{"formula": "Au(111) on YAlO3(100) (orthorhombic perovskite structure)", "xc": "r2SCAN+rVV10", "spacing [Å]": 2.25}
{"formula": "ZrTi2O", "sg": "Cmmm", "xc": "DFT (r2SCAN)", "net magnetic moment [μB per atom]": 0.00}
{"formula": "film of CrSb(0001) on Ag5SbS4(110)", "xc": "r2SCAN+rVV10 with HSE06 band edges", "remark": "this method failed a lab check: a barrier's change between two metals on one substrate", "electron barrier [eV]": 0.865, "hole barrier [eV]": 0.615}
{"formula": "film of Co2FeAl(110) on Si(110)", "xc": "r2SCAN+rVV10 with HSE06 band edges", "remark": "this method failed a lab check: a barrier's change between two metals on one substrate", "electron barrier [eV]": 0.495, "hole barrier [eV]": 0.621}
{"formula": "ε-Ti2N", "sg": "P42/mnm", "xc": "r2SCAN+rVV10", "work of adhesion to Cu(111) by r2SCAN+rVV10 [J/m²]": 2.88, "energy of the interface with Cu(111) by r2SCAN+rVV10 [J/m²]": 2.27, "wetting ratio with Cu(111) by r2SCAN+rVV10": 0.77}
{"formula": "Sc2Hf3N4", "sg": "P-3m1", "xc": "DFT (r2SCAN)", "energy given off on taking up solid Mg [eV per Mg atom]": 0.00, "mass that the first step takes up as Mg [%]": 0.0}
{"formula": "Pd3Te2(010)/ScAl3C3(0001) interface", "xc": "r2SCAN+rVV10", "shortest distance across [Å]": 2.17, "interface dipole [eV]": 2.64}
{"formula": "MoB2(10-11)/RuO2(100) interface", "xc": "r2SCAN+rVV10", "work of separation [J/m²]": 4.43, "shortest distance across [Å]": 1.38, "contact potential [eV]": -0.606}
{"formula": "P-6m2 WC(10-10) on Pbam PbZrO3(001)", "xc": "r2SCAN+rVV10 with HSE06 band edges", "remark": "this method failed a lab check: a barrier's change between two metals on one substrate", "electron barrier [eV]": 1.51, "hole barrier [eV]": 2.03}
{"formula": "YPt3(110)/Cu3TaTe4(110) interface, fit 2", "xc": "r2SCAN+rVV10", "shortest distance across [Å]": 2.48, "interface dipole [eV]": 0.00524}
{"formula": "Cu3TaTe4(100)/ZnAl2O4(100) interface, fit 2", "xc": "r2SCAN+rVV10", "shortest distance across [Å]": 1.98, "interface dipole [eV]": -1.26}
{"formula": "BiScO3(010)/cubic La2O3(110) interface", "xc": "r2SCAN+rVV10 with HSE06 band edges", "valence offset (film less substrate) [eV]": -0.360, "conduction offset (film less substrate) [eV]": -1.68}